Crystal; Space group; System; Method; Remark; Result
cubic SrTiO3; Pm-3m; interstitial Pd; DD-RSH-CAM; this charge state isn't settled; "Pd–O nearest-neighbour bond length for charge +4 1.93 Å; Pd–O nearest-neighbour bond length for charge +2 1.98 Å; Pd–O nearest-neighbour bond length for charge +1 2.13 Å; Pd–O nearest-neighbour bond length for charge 0 2.09 Å"
hydrolytic cleavage of the germanium–silicon bond of the SiGe model compound GeH2(SiH3)-SiH3 by H2O in an aqueous medium; -; 1 further explicit water, in pure water, direct path with no adduct; r2SCAN-D4/SMD//B3LYP-D4; "this method missed its lab check; the change with temperature is unreliable; ωB97M-V's barriers for Ge and SiGe are far above those from measured etch rates"; "log10 of the reaction rate per bond in 1/s from the Eyring equation for pure water at 80 °C -17.9; log10 of the reaction rate per bond in 1/s from the Eyring equation for pure water at 160 °C -13.3"
WOCl4(ads) → WCl4(ads) + O(ads) on WSi2(112) (tetragonal, Si termination, Cl precoverage 6.4 nm⁻²); -; slab area 1.24 × 10⁻¹⁴ cm² per cell; r2SCAN+rVV10//rev-vdW-DF2; "the same calculation in rev-vdW-DF2 missed its lab check on clean surfaces' barriers; the layer has a lower arrangement that the search missed; the saddle has no imaginary mode on a rigid slab; the surface itself rearranges; the layer rearranges into a higher form than its reference, and a lower one may exist; may include a further rebuilding of the surface; the clean surface was searched harder than the layer; DFT didn't follow the whole path; the saddle is mainly another motion than the bond's breaking; it binds differently on the clean surface"; transition-state energy relative to that on the clean surface, both referenced to the gas phase 2.41 eV
In-Ga-Zn oxide (amorphous, 10:1:1 metal atomic ratio); -; "O atom (bonded to 3 In; 2.72 Å from the defect) at an O vacancy holding one H (charge -1; as H on metal; the missing O was bonded to 4 In; nearest metals In at 1.7 Å, In at 1.9 Å, In at 2.6 Å, In at 2.6 Å and In at 4.0 Å)"; LAK on r2SCAN geometries; "such values missed their lab check; a learned potential made the glass; it may ionize in a larger cell; metals trap two of the electrons, and in HSE06 such forms are almost never as stable as charge +1"; ¹⁷O NMR quadrupolar coupling parameter C_Q 4.09 MHz